Simulation summary

LAK on r2SCAN geometries predicts that an O atom (bonded to 4 Zn at 1.91 to 2.29 Å) in amorphous InZnO_x (In/Zn = 2/1) (sample 8, generated by quenching, no defect introduced) (remark: such values missed their lab check; a learned potential made the glass) has an oxygen-17 quadrupolar coupling C_Q of 1.58 MHz.

HSE06 gives a vacant Si site near the interface of Al2O3 on 4H-SiC(0001) (depth 5.9 Å in 4H-SiC from interface 1, Si-face (0001) 4H-SiC/Al2O3, 4-fold C-coordinated site) (remark: one site in one model; the defect moves or rebonds away from this site; this method missed its lab check) an E_vert(+2 → +1) − EV in 4H-SiC of 1.74 eV, a reorganisation energy released in charge state +1 after vertical charge transition from +2 of 0.38 eV, an E_vert(+1 → +2) − EV in 4H-SiC of 0.98 eV, a reorganisation energy released in charge state +2 after vertical charge transition from +1 of 0.39 eV and a ΔQ = (Σ mi ΔR_i²)^½ between charge states +2 and +1 of 0.9 amu^½ Å.